HSE06 on r²SCAN+rVV10 geometries gives planar-constrained hexagonal h-GaN with 8.33% of the cations replaced by Mg and 8.33% by Zr (clamped to the wurtzite phase's (0001) plane at +2% biaxial strain, one quasi-random Ga40Mg4Zr4N48 cell) (remark: not checked against measurements) a valence-band edge referenced to that of the wurtzite film, with anion-site alignment of 0.50 eV and a ΔE_c (conduction-band edge minus that of the wurtzite film, anion-referenced) of 0.28 eV.

r²SCAN on HSE06 geometries predicts that O on N's site next to interstitial H in BN (space group F-43m) (charge +1, spin 1/2, about C3v symmetry, nucleus: B with 4 N at 1.55 to 1.59 Å, 2.68 Å from the atom with the most spin, mean of 6 alike) (remark: this charge is never the stable one) has a ¹¹B quadrupolar coupling constant C_Q of -0.29 MHz and a net unpaired spin inside the atomic Voronoi polyhedron of 0.003 electrons.

r²SCAN+rVV10 gives the band of the Si-Si stretch of SiH2 bonded to C and Si (mixed with the motion of the slab's own bonds; one mode per cell) at the reacting site after the step SiH3CH3(g) → SiH2CH3* + H* (at the two atoms of one dimer (bare Si and bare Si)) on clean Si₀.₂₅Ge₀.₇₅(001)-2×1 (2.5 nm² cell) (remark: the product may have lower forms) a band position (harmonic approximation) of 464 cm-1.

rev-vdW-DF2 predicts that CH3CCHCCH2 adsorbed on Al/Cu-terminated θ-CuAl2(101) has a shortest interfacial C–Al bond, adsorbate C to surface Al of 2.00 Å, a shortest interfacial C–Cu bond, adsorbate C to surface Cu of 2.22 Å and a r_max(C–C), adsorbate-internal bonds of 1.51 Å.

DFT (r2SCAN) predicts that Agᵢ migration in rhombohedral AlLaO₃ (path: the lowest for long-range travel, charge +1) (remark: not checked against measurements) has a migration barrier of 1.35 eV.

PBEsol + Boltzmann transport predicts that In₄NiCa (space group No. 63) (remark: the same calculation in r2SCAN missed its lab check) has a phonon-limited electron mean free path at 295 K along the a axis, calculated as ρλ divided by the phonon-limited resistivity of 13.0 nm, a λ_b at 295 K, electron mean free path from (ρλ)_b/ρ_ph,b of 10.7 nm, a λ_c at 295 K, electron mean free path from (ρλ)_c/ρ_ph,c of 11.4 nm, a current-weighted electron mean free path along the a axis at 295 K of 13.8 nm, a current-weighted electron mean free path along the b axis at 295 K of 11.5 nm and a current-weighted electron mean free path along the c axis at 295 K of 12.4 nm.

LDA on r²SCAN+rVV10 geometries predicts that a tetragonal P4mm PbTiO₃(001) ferroelectric capacitor with Cr(001) electrodes under short-circuit boundary conditions (16 cation planes thick, ending in TiO2 below and PbO above, bcc Cr strained to fit the film, abrupt single-domain model) (remark: not checked against measurements; carriers spilled into the film in r2SCAN+rVV10, so barriers and fields reflect a pinned band edge, not the interface; sensitive to the k-mesh) has a difference in electron barrier height averaged over both contacts (upward minus downward polarisation) of 0.20 eV.

rev-vdW-DF2 predicts that the surface reaction SiHCl₃_ad → SiHCl₂_ad + Cl_ad on Si-terminated MoSi₂(112) (tetragonal phase) in the presence of 6.5 coadsorbed Br per nm² (1.24 nm² cell) (remark: this method missed its lab check on clean surfaces' barriers; the layer has a lower arrangement that the search missed; the barrier may be too high, as the path starts above the reactants' lowest state; the surface itself rearranges; counts from the reactant's rearranged layer; the top may be too high, as its layer is in a higher form than the reactant's) has an E_TS − E(gas-phase reactant) of 1.86 eV.

HISS gives Ga on Si's site next to interstitial H in zinc-blende SiGe (space group F-43m) (an ordered alloy, net spin 1 μB at charge -1 and 0 μB at charge -2, in a metastable form at charge -1) (remark: one charge is never the lowest (negative U); the pair isn't bound at some charges; such barriers missed their lab check, and real ones can be far lower) a classical electron capture barrier at charge -1 from the configuration coordinate diagram of 0.13 eV and a nonradiative electron capture barrier in the Marcus approximation, charge state -1 before capture of 0.31 eV.

HISS predicts that a C dangling bond (backed by three Si, a C adatom over a second-layer C) with added NH2 near the interface of SiO2 on the polar faces of 4H-SiC (0.4 Å into the amorphous SiO2 from interface 1, the Si face, (0001), of 4H-SiC against SiO2) (remark: one site in one model; the site was built around H, so may be tight; a lower structure may be missing; its depth differs with its charge; not checked against measurements) has a binding energy of NH₂ at the defect relative to a free NH₂ radical (positive if bound), same charge 0 before and after of 3.72 eV and a binding energy (positive if bound) relative to a free NH2 radical (Fermi level at the CBM of 4H-SiC) of 3.72 eV.

ωB97M-V/C-PCM//B3LYP-D4 with no outer waters predicts that C₆H₅N₃ binding to [Zn(C₆H₅N₃)(H₂O)₅]²⁺ in water (giving [Zn(C₆H₅N₃)₂(H₂O)₄]²⁺ + H₂O) (ligand, in any protonation state: benzotriazole) (remark: the same calculation in ωB97M-V/SMD missed its lab check) has a common logarithm of the equilibrium binding constant at 25 °C of 2.4.

rev-vdW-DF2 predicts that a bilayer of GaSe-type Ga2SeTe (Se-Ga-Ga-Te from the bottom) on SnSe2 in AbC AccA stacking (sites lettered from the bottom, anions in capitals, strained to a common lattice) (remark: not checked against measurements; rough, as the gap is nearly or fully closed; sensitive to the choice of valence shells) has a vdW gap d_vdW (atomic plane to atomic plane) of 3.084 Å.